First-principles data

- calcium iridate [#182], substitutional vanadium on the Ir site, 1 out of 6: HSE density of electronic states g(E) within roughly 0.4 eV on either side of the Fermi level 0.066 states/eV per atom
- As1 Li1 Mn1 O5 [#2]: GGA-PBEsol largest single-site spin moment (m$_{max}$) 2.472 Bohr magnetons
- Y4RuNi3 [P4/mmm], (110) surface, 4.7 Å film: r²SCAN specific surface energy 1.20 J/m2
- Mo1 P3 Ta1 W1 [#146], substitutional vanadium on the Ta site, 1 out of 4: DFT-LDA (remark: doubtful: it includes the strain energy of another functional's geometry) ΔE$_{sub}$ 0.06 eV